Computed values

crystal; space group; method; remark; result
monoclinic AgMgNiF6; C2/c; r²SCAN+U; -; "slope of Eg versus pressure -18.5 meV/GPa; calculated slope of Eg versus the natural logarithm of volume 1.43 eV; calculated volume deformation potential of the minimum direct band gap 1.57 eV; volume dependence of the magnetic moment, ∂ln m/∂ln V 0.01; K 77.5 GPa"
triclinic C10H10F2O4S2; P-1; r²SCAN+rVV10; -; "slope of Eg versus pressure -129 meV/GPa; calculated slope of Eg versus the natural logarithm of volume 1.69 eV; calculated volume deformation potential of the minimum direct band gap 1.72 eV; K 13.1 GPa"
monoclinic Na3Cd2SbO6; C2/m; r²SCAN; -; "slope of Eg versus pressure 41.0 meV/GPa; calculated slope of Eg versus the natural logarithm of volume -3.69 eV; calculated volume deformation potential of the minimum direct band gap -4.14 eV; K 90.0 GPa"
monoclinic Dy3SbO3; C2/m; r²SCAN; 4f levels left out; "slope of Eg versus pressure 13.3 meV/GPa; calculated slope of Eg versus the natural logarithm of volume -1.45 eV; calculated volume deformation potential of the minimum direct band gap -1.62 eV; K 109 GPa"
orthorhombic C14H16CuN6S2; Cmc2_1; r²SCAN+rVV10; -; "slope of Eg versus pressure -150 meV/GPa; calculated slope of Eg versus the natural logarithm of volume 1.84 eV; calculated volume deformation potential of the minimum direct band gap 1.84 eV; K 12.3 GPa"
KScHBP2O9; P-1; r²SCAN; -; "slope of Eg versus pressure 55.8 meV/GPa; calculated slope of Eg versus the natural logarithm of volume -3.02 eV; calculated volume deformation potential of the minimum direct band gap -3.10 eV; K 54.1 GPa"
orthorhombic YAgSe2; P2_12_12_1; r²SCAN; -; "slope of Eg versus pressure -47.5 meV/GPa; calculated slope of Eg versus the natural logarithm of volume 2.68 eV; calculated volume deformation potential of the minimum direct band gap 2.68 eV; K 56.4 GPa"
rhombohedral MgNi2IrO6; R3; r²SCAN+U; -; "slope of Eg versus pressure -11.6 meV/GPa; calculated slope of Eg versus the natural logarithm of volume 1.97 eV; calculated volume deformation potential of the minimum direct band gap 2.32 eV; volume dependence of the magnetic moment, ∂ln m/∂ln V 0.67; K 170 GPa"
orthorhombic AgTaO3; -; r²SCAN; -; "slope of Eg versus pressure -21.2 meV/GPa; calculated slope of Eg versus the natural logarithm of volume 3.93 eV; calculated volume deformation potential of the minimum direct band gap 3.93 eV; K 185 GPa"
monoclinic K2WO3S; C2/m; r²SCAN; -; "slope of Eg versus pressure -50.6 meV/GPa; calculated slope of Eg versus the natural logarithm of volume 1.29 eV; calculated volume deformation potential of the minimum direct band gap 1.29 eV; K 25.5 GPa"
orthorhombic LiMn4O8; P2_12_12_1; r²SCAN+U; -; "slope of Eg versus pressure -2.8 meV/GPa; calculated slope of Eg versus the natural logarithm of volume 0.33 eV; calculated volume deformation potential of the minimum direct band gap 0.94 eV; volume dependence of the magnetic moment, ∂ln m/∂ln V 0.36; K 120 GPa"
hexagonal Y2AgAuS4; P-6m2; r²SCAN+rVV10; -; "slope of Eg versus pressure -63.2 meV/GPa; calculated slope of Eg versus the natural logarithm of volume 3.35 eV; calculated volume deformation potential of the minimum direct band gap 3.68 eV; K 53.1 GPa"
SmSI-type HfNCl; -; r²SCAN+rVV10; -; "slope of Eg versus pressure -28.2 meV/GPa; calculated slope of Eg versus the natural logarithm of volume 1.16 eV; calculated volume deformation potential of the minimum direct band gap -0.51 eV; K 41.1 GPa"
monoclinic Ag2BiZnF8; P2/m; r²SCAN; -; "slope of Eg versus pressure -128 meV/GPa; calculated slope of Eg versus the natural logarithm of volume 2.22 eV; calculated volume deformation potential of the minimum direct band gap 2.33 eV; volume dependence of the magnetic moment, ∂ln m/∂ln V 0.09; K 17.3 GPa"
Bi2CoTiO6; Pm; r²SCAN+U; -; "slope of Eg versus pressure -53.9 meV/GPa; calculated slope of Eg versus the natural logarithm of volume 3.45 eV; calculated volume deformation potential of the minimum direct band gap 2.99 eV; volume dependence of the magnetic moment, ∂ln m/∂ln V 0.04; K 64.0 GPa"
monoclinic VO(PO4); C2/m; r²SCAN+rVV10; -; "slope of Eg versus pressure 22.7 meV/GPa; calculated slope of Eg versus the natural logarithm of volume -1.39 eV; calculated volume deformation potential of the minimum direct band gap -1.46 eV; K 61.4 GPa"
monoclinic C10H16Ag2Br4N4; P2_1/c; r²SCAN+rVV10; -; "slope of Eg versus pressure 42.5 meV/GPa; calculated slope of Eg versus the natural logarithm of volume -0.67 eV; calculated volume deformation potential of the minimum direct band gap -0.64 eV; K 15.9 GPa"
monoclinic Cu2(CH4N2S)(CN)2; P2_1; r²SCAN; -; "slope of Eg versus pressure -112 meV/GPa; calculated slope of Eg versus the natural logarithm of volume 2.14 eV; calculated volume deformation potential of the minimum direct band gap 1.91 eV; K 19.0 GPa"
trigonal AgBiSe2; P-3m1; r²SCAN+rVV10; -; "slope of Eg versus pressure 11.2 meV/GPa; calculated slope of Eg versus the natural logarithm of volume -0.73 eV; calculated volume deformation potential of the minimum direct band gap -0.33 eV; K 65.2 GPa"
Ge2P2S6; P21/c; r²SCAN; -; "slope of Eg versus pressure -189 meV/GPa; calculated slope of Eg versus the natural logarithm of volume 3.24 eV; calculated volume deformation potential of the minimum direct band gap 3.24 eV; K 17.2 GPa"
Ta12MoO33; C2; r²SCAN; -; "slope of Eg versus pressure -6.7 meV/GPa; calculated slope of Eg versus the natural logarithm of volume 1.28 eV; calculated volume deformation potential of the minimum direct band gap -0.91 eV; K 189 GPa"
orthorhombic Ca3Sn2O7; Cmcm; r²SCAN; -; "slope of Eg versus pressure 61.5 meV/GPa; calculated slope of Eg versus the natural logarithm of volume -8.99 eV; calculated volume deformation potential of the minimum direct band gap -9.00 eV; K 146 GPa"
orthorhombic SrNb2S4; Pbcm; r²SCAN; -; "slope of Eg versus pressure 13.7 meV/GPa; calculated slope of Eg versus the natural logarithm of volume -1.13 eV; K 83.0 GPa"
monoclinic C16H12CuN4O4; C2/c; r²SCAN+rVV10; -; "slope of Eg versus pressure 16.1 meV/GPa; calculated slope of Eg versus the natural logarithm of volume -0.18 eV; calculated volume deformation potential of the minimum direct band gap -0.18 eV; K 11.2 GPa"